Calculated properties

Q: What does DFT-PBEsol give for the neutral $\mathrm{V_{Sr}}$ defect (8-fold site) in GaSr$_{3}$P$_{3}$ (Cmce) (28-atom supercell, referenced to the pure elements)?
A: The E$_{f}$ is 4.43 eV.

Q: What does DFT-r2SCAN give for the (001) surface of δ′-dititanium nitride (t$_{film}$ = 4.4 Å)?
A: The N(E) within ~0.2 eV of E$_{F}$ is 0.508 states/eV per atom.

Q: What does DFT-PBEsol give for the neutral $\mathrm{S_{In}}$ defect (4-fold site) in In$_{2}$CS (P3m1) (36-atom supercell, referenced to the pure elements)?
A: The E$_{f}$ is 0.97 eV.

Q: What does DFT-PBEsol give for the $\mathrm{Sb_{Si}}$ defect (site 2 of 2) in alpha-trisilicon tetranitride (on 1 of 12 sublattice sites)?
A: The lattice parameter along the a axis is 7.973 Å, the c is 5.666 Å, the doped-site bond distance d$_{avg}$, averaged over the 4 nearest neighbours is 2.024 Å and the relative change in volume per atom is 4.538 %.

Q: What does r²SCAN+rVV10 give for the $\mathrm{Sn_{Pt}}$ defect (next to 6 Se) in Pt$_{3}$S$_{2}$Se$_{4}$ (P$\bar{3}$m1) (on 1 of 12 sublattice sites)?
A: The N(E) within ~0.4 eV of E$_{F}$ is 0.168 states/eV per atom.

Q: What does DFT-r2SCAN give for the (100) surface of PdCoGe$_{2}$ (Pmn2$_{1}$) (t$_{film}$ = 10.2 Å)?
A: The N(E) within ~0.2 eV of E$_{F}$ is 0.439 states/eV per atom.

Q: What does rev-vdW-DF2 give for the neutral $\mathrm{V_{Te}}$ defect (site 3 of 3) in ordered W$_{0.5}$Mo$_{0.5}$Se$_{0.5}$Te$_{1.5}$ (P3m1) (24-atom host supercell)?
A: The mean outward NN displacement Δr around the defect is -0.198 Å and the maximum host-atom displacement Δr$_{max}$ is 0.251 Å.

Q: What does rev-vdW-DF2 give for PtSnS$_{4}$ (P2/m) (remark: without LO-TO splitting)?
A: The ω$_{max}$(Γ) is 329 cm⁻¹.

Task: estimate the r²SCAN+D4 result for a 2D form of As$_{2}$Se$_{3}$ (diarsenic triselenide) (C2/m) (N = 4 layers).
Answer: electron affinity (EA) 4.46 eV

Task: estimate the MACE-MPA-0 (machine-learned potential) result for ordered Cd$_{0.5}$Hg$_{0.5}$S$_{0.25}$Se$_{0.75}$ (Pm).
Answer: isotropic shear modulus μ (Hill approximation) 12.83 GPa, isotropic Young's modulus in the Voigt–Reuss–Hill (VRH) scheme 34.84 GPa, Poisson's ratio (Voigt–Reuss–Hill average) 0.358, polycrystalline P-wave velocity 3.042 km s⁻¹, transverse elastic wave velocity in the polycrystal 1.431 km s⁻¹ and Debye temperature from elastic constants 154.9 K

Q: What does DFT-r2SCAN give for a slab model of the (001) surface of FeCo (approx. thickness: 8 Å, orientation: {110} (parent cubic basis), substitution: Ru for outermost Fe)?
A: The net spin moment is 2.09 μ_B/atom.

Q: What does BLYP give for the (10$\bar{1}$0) surface of beta-copper monochloride (t$_{film}$ = 9.9 Å)?
A: The E$_{vac}$ − E$_{VBM}$ is 5.29 eV.

Task: estimate the DFT-HSE06 result for the (11$\bar{2}$0) surface of CuPt-ordered Ga$_{0.5}$Al$_{0.5}$As (R3m) (t$_{film}$ = 10.0 Å).
Answer: calculated electronic band gap 1.36 eV

Task: estimate the optB88-vdW result for N substituting for S (site 1 of 3) in Sn2S3Se (P3m1) (1 in 12).
Answer: calculated maximum gap around the Fermi energy 0.277 eV and calculated energy separation between the highest filled and lowest empty states 0.000 eV

Q: What does DFT-PBEsol give for PbIn$_{3}$Pd$_{12}$ (Im$\bar{3}$m) (remark: doubtful)?
A: The N(E) within ~0.4 eV of E$_{F}$ is 0.598 states/eV per atom.

Q: What does PET-OMat-S (machine-learned potential) give for the neutral $\mathrm{V_{Hf}}$ defect (next to 6 N) in Hf$_{4}$CN$_{3}$ (Pm$\bar{3}$m) (32-atom supercell, referenced to the pure elements)?
A: The E$_{f}$ is 2.40 eV.

Q: What does r²SCAN+D3(BJ) give for a 2D form of CuSnO$_{2}$ (P4mm) (N = 2 layers) (remark: doubtful)?
A: The N(E) within ~0.2 eV of E$_{F}$ is 0.219 states/eV per atom.

Task: estimate the DFT-r2SCAN result for the neutral $\mathrm{Sc_{Y}}$ defect (site 1 of 2) in InSc$_{2}$Y$_{2}$N$_{5}$ (R3m) (30-atom host supercell).
Answer: mean outward NN displacement Δr around the defect -0.067 Å and maximum host-atom displacement Δr$_{max}$ 0.077 Å

Task: estimate the DFT-r2SCAN result for the $\mathrm{Zn_{Si}}$ defect in TiGeSi (Fdd2) (on 1 of 12 sublattice sites).
Answer: N(E) within ~0.4 eV of E$_{F}$ 0.376 states/eV per atom

Task: estimate the DFT-PBEsol result for the (10$\bar{1}$0) surface of NiAs-type zirconium monotelluride (t$_{film}$ = 9.6 Å).
Answer: N(E) within ~0.2 eV of E$_{F}$ 0.792 states/eV per atom

Q: What does DFT-PBEsol give for the (110) surface of Cu$_{2}$AgNi (P4mm) (t$_{film}$ = 3.8 Å)?
A: The work function is 4.88 eV.

Task: estimate the PBEsol+D3(BJ) result for the (110) surface of zinc blende gallium monophosphide (t$_{film}$ = 17.3 Å).
Answer: electron affinity (EA) 4.36 eV
In experiments on it, the electron affinity is 3.45 eV (single crystal, (110) face, cleaved surface, approximate preliminary value, photoemission).

Task: estimate the HSE06@PBE result for ordered Mg$_{0.5}$Cd$_{0.5}$S (R$\bar{3}$m).
Answer: calculated lowest direct band-gap energy E$_{dir}$ 2.572 eV

Task: estimate the DFT-PBEsol result for the (100) surface of FeMnGe$_{4}$ (I422) (t$_{film}$ = 11.7 Å).
Answer: net spin moment 0.49 μ_B/atom